orthorhombic AlIrO<sub>4</sub> (#65) by r²SCAN => formation energy -1.84 eV per atom
monoclinic TiAs<sub>2</sub>O<sub>7</sub> (#15) by the study of doping limits (r²SCAN, against HSE06's band edges) => n-type doping limit below the conduction-band bottom 0.33 eV
orthorhombic Sn(SCN)F (#62), Cs<sub>i</sub> defect by the study of a defect (r²SCAN+rVV10, against HSE06's band edges, with one trapped carrier's self-interaction removed) => defect's formation energy in mid-gap, under the growth that favours it 2.38 eV, interstitial's formation energy in mid-gap, from its element -0.99 eV
MnCo2Ga4 (P4/mmm), (312) surface by r²SCAN => work function 4.30 eV
triclinic Cu<sub>3</sub>ZrSe<sub>3</sub> (#2) by HSE => theoretical band gap 0.69 eV
monoclinic CoIr<sub>2</sub>Te<sub>6</sub> (#12) by r²SCAN => shear modulus 21 GPa, Young's modulus 55 GPa
cubic Sr<sub>7</sub>CdSn<sub>8</sub>F<sub>48</sub> (#225) by r²SCAN0 => volume 20.3 Å³ per atom
orthorhombic YCrO<sub>3</sub> by r²SCAN+rVV10 => bulk modulus 213 GPa; vs experimental value: bulk modulus 208.4 GPa
hexagonal Co<sub>13</sub>Pt<sub>3</sub> (#187), (10-10) face by r²SCAN => surface energy 2.13 J/m²
orthorhombic La<sub>3</sub>CuSi<sub>2</sub> (#62) by r²SCAN+rVV10 => bulk modulus 56 GPa
orthorhombic K₃AuTe (Cmcm) by r²SCAN => formation energy -0.82 eV per atom
Sm2RuOs3 (P63/mmc) by r²SCAN => volume 18.3 Å³ per atom
monoclinic LaYO<sub>2</sub>(O<sub>2</sub>) (#8) by r²SCAN+rVV10 => flatness of the equilibrium shape 1.05
HgGa2Te4 (I-42m) by r²SCAN+rVV10 => formation energy -0.33 eV per atom
Nb2Mn3Al (P63/mmc) by r²SCAN => shear modulus 104 GPa, Young's modulus 239 GPa
NiPdSi (P-62m) by r²SCAN => volume 12.4 Å³ per atom
orthorhombic Mg<sub>3</sub>MoN<sub>4</sub> (#31), (010) face by r²SCAN => ionization energy 4.78 eV
cubic HfTi<sub>3</sub>C<sub>4</sub> (#221), (100) face by r²SCAN (remark: on the HfTiC2 side of (100), O next to Hf, H to C) => energy of H2O's fragments side by side in r2SCAN -0.95 eV
delafossite YCuO<sub>2</sub> (#166) by r²SCAN+rVV10 => volume 15.2 Å³ per atom
triclinic Sr<sub>24</sub>W<sub>7</sub>AsO<sub>48</sub> (#2) by r²SCANh => formation energy -2.90 eV per atom
In8Ru(PF6)7F6 (P-1), (101) surface by r²SCAN => surface energy 0.07 J/m²
monoclinic HgAu<sub>2</sub>GeTe<sub>2</sub>Se<sub>2</sub> (#5), (001) face by r²SCAN (remark: on (001), next to Hg and Te) => barrier to splitting gaseous H2 in r2SCAN 0.601 eV, transition-state energy for splitting H2 in r2SCAN 0.60 eV
orthorhombic FeIr<sub>5</sub> (#65) by r²SCAN => density 20.22 g/cm³, energy above competing phases 22 meV/atom, cohesive energy 6.78 eV/atom, states at Fermi level 0.77 per eV per atom
zinc-blende ZnS (#216) by r²SCAN, without spin-orbit coupling, over all directions => electron effective mass 0.20 electron masses; vs experimental value: electron mass 0.34 m_e (cubic)